Computed values

## silver sodium nitrite (Fdd2, no. 43)
DFT (r2SCAN) results
remark: signs depend on the cell's orientation
e15: -0.09 C/m²
e24: 0.03 C/m²
e31: 0.04 C/m²
e32: -0.04 C/m²
e33: -0.02 C/m²

## MoO2Cl2·H2O (Pmn21)
r2SCAN+rVV10 and r2SCAN results
remark: signs depend on the cell's orientation
e15: 0.30 C/m²
e24: 0.16 C/m²
e31: 0.03 C/m²
e32: -0.19 C/m²
e33: 0.47 C/m²

## GeAsP (P21, no. 4)
r2SCAN+rVV10 and r2SCAN results
remark: signs depend on the cell's orientation
e34: -0.03 C/m²
e36: 0.03 C/m²

## BaGeB2S6 (P1)
DFT (r2SCAN) results
remark: signs depend on the cell's orientation
e11: -0.03 C/m²
e12: 0.16 C/m²
e13: -0.08 C/m²
e14: -0.05 C/m²
e15: -0.02 C/m²
e16: -0.25 C/m²

## Ag3TaTe2Se2 (Cmm2, no. 35)
r2SCAN+rVV10 and r2SCAN results
remark: signs depend on the cell's orientation
e15: -0.08 C/m²
e24: 0.09 C/m²
e31: -0.04 C/m²
e32: 0.09 C/m²
e33: 0.04 C/m²

## BaZnOTe (P63mc, no. 186)
r2SCAN+rVV10 and r2SCAN results
remark: signs depend on the cell's orientation
e15: -0.12 C/m²
e31: -0.18 C/m²
e33: 0.33 C/m²

## NbPtGa (F-43m, no. 216)
DFT (r2SCAN) results
remark: signs depend on the cell's orientation
e14: 0.18 C/m²

## YAgBi2S5 (Cmc21, no. 36)
r2SCAN+rVV10 and r2SCAN results
remark: signs depend on the cell's orientation
e15: 2.16 C/m²
e24: -0.51 C/m²
e31: -0.11 C/m²
e32: 0.31 C/m²
e33: 0.51 C/m²

## SrMg3TiN4 (Cm, no. 8)
DFT (r2SCAN) results
remark: signs depend on the cell's orientation
e31: -0.10 C/m²
e32: 0.35 C/m²
e33: 0.39 C/m²
e35: 0.25 C/m²

## AgAlTeSe (I212121, no. 24)
r2SCAN+rVV10 and r2SCAN results
remark: signs depend on the cell's orientation
e14: 0.25 C/m²
e25: 0.24 C/m²
e36: 0.06 C/m²

## HfZr2Pt4Sb4 (I-42m, no. 121)
DFT (r2SCAN) results
remark: signs depend on the cell's orientation
e14: 0.04 C/m²
e36: 0.06 C/m²

## half-Heusler HfRhBi
DFT (r2SCAN) results
remark: signs depend on the cell's orientation
e14: -0.38 C/m²

## AsP2O7 (P1, no. 1)
DFT (r2SCAN) results
remark: signs depend on the cell's orientation
e11: 0.75 C/m²
e12: 0.59 C/m²
e13: 0.44 C/m²
e14: -0.14 C/m²
e15: 0.37 C/m²
e16: 0.44 C/m²

## ABW-type CsAlSiO4
DFT (r2SCAN) results
remark: signs depend on the cell's orientation
e15: -0.14 C/m²
e24: -0.08 C/m²
e31: 0.03 C/m²
e32: -0.36 C/m²
e33: -0.07 C/m²

## Ag2HgGeS4 (I-42m, no. 121)
DFT (r2SCAN) results
remark: signs depend on the cell's orientation
e14: -0.40 C/m²
e36: -0.17 C/m²

## cesium heptafluoroxenate (P213, no. 198)
DFT (r2SCAN) results
remark: signs depend on the cell's orientation
e14: -0.07 C/m²

## Dy3WO6(BO3) (P63, no. 173)
DFT (r2SCAN) results
remark: signs depend on the cell's orientation
e14: -0.25 C/m²
e15: 0.66 C/m²
e31: 0.29 C/m²
e33: 0.42 C/m²

## CsTaB2O6 (Pmn21, no. 31)
DFT (r2SCAN) results
remark: signs depend on the cell's orientation
e15: 0.25 C/m²
e24: -0.21 C/m²
e31: 1.08 C/m²
e32: -0.09 C/m²
e33: 0.15 C/m²

## AgPtAsS2 (Cmc21, no. 36)
DFT (r2SCAN) results
remark: signs depend on the cell's orientation
e15: 0.24 C/m²
e24: 0.24 C/m²
e31: 0.38 C/m²
e32: -0.03 C/m²
e33: -0.52 C/m²

## MgGaF5 (C2221)
DFT (r2SCAN) results
remark: signs depend on the cell's orientation
e14: -0.20 C/m²
e25: 0.53 C/m²
e36: 0.12 C/m²

## ordered SnSe0.5S1.5 (Cm, no. 8)
r2SCAN+rVV10 and r2SCAN results
remark: signs depend on the cell's orientation
e31: -0.01 C/m²
e32: 0.06 C/m²
e33: -0.08 C/m²
e35: 0.01 C/m²

## AgPtPS2 (Cmc21, no. 36)
DFT (r2SCAN) results
remark: signs depend on the cell's orientation
e15: 0.26 C/m²
e24: 0.29 C/m²
e31: 0.33 C/m²
e32: -0.14 C/m²
e33: -0.37 C/m²

## kurgantaite (SrCaB5O9Cl·H2O)
DFT (r2SCAN) results
remark: signs depend on the cell's orientation
e21: 1.61 C/m²
e22: -0.73 C/m²
e23: 0.71 C/m²
e24: 0.24 C/m²
e25: 0.10 C/m²
e26: -0.15 C/m²

## Nb2MoO8 (P1, no. 1)
DFT (r2SCAN) results
remark: signs depend on the cell's orientation
e21: -0.26 C/m²
e22: 1.03 C/m²
e23: -0.14 C/m²
e24: -0.01 C/m²
e25: -0.02 C/m²
e26: 0.03 C/m²

## AgTiMoO6 (P1, no. 1)
r2SCAN and HSE06 results
remark: signs depend on the cell's orientation
e21: -0.08 C/m²
e22: 0.33 C/m²
e23: -0.32 C/m²
e24: 0.09 C/m²
e25: -0.18 C/m²
e26: -0.14 C/m²

## BaMn(SO4)2 (P321, no. 150)
r2SCAN+U and HSE06 results
remark: signs depend on the cell's orientation
e11: -0.14 C/m²
e14: -0.09 C/m²

## Nb12MoO33 (P1, no. 1)
DFT (r2SCAN) results
remark: signs depend on the cell's orientation
e31: 0.00 C/m²
e32: 0.00 C/m²
e33: -0.01 C/m²
e34: 0.00 C/m²
e35: 0.03 C/m²
e36: -0.04 C/m²

## LuY15O24 (C2)
DFT (r2SCAN) results
remark: signs depend on the cell's orientation
e34: -0.02 C/m²
e36: 0.00 C/m²

## ordered CuIn0.5Al0.5S2 (I-4, no. 82)
DFT (r2SCAN) results
remark: signs depend on the cell's orientation
e14: -0.22 C/m²
e15: 0.01 C/m²
e31: -0.01 C/m²
e36: -0.26 C/m²

## Cu3VTe2Se2 (Cmm2)
DFT (r2SCAN) results
remark: signs depend on the cell's orientation
e15: 0.14 C/m²
e24: -0.17 C/m²
e31: 0.03 C/m²
e32: -0.19 C/m²
e33: 0.00 C/m²

## Na2ZnSi3O8 (P21, no. 4)
DFT (r2SCAN) results
remark: signs depend on the cell's orientation
e14: -0.07 C/m²
e16: 0.01 C/m²
e21: 0.08 C/m²
e22: -0.11 C/m²
e23: -0.05 C/m²
e25: -0.06 C/m²

## lithium hydrazinium fluoroberyllate (Pna21, no. 33)
DFT (r2SCAN) results
remark: signs depend on the cell's orientation
e15: 0.01 C/m²
e24: -0.03 C/m²
e31: -0.27 C/m²
e32: -0.13 C/m²
e33: 0.36 C/m²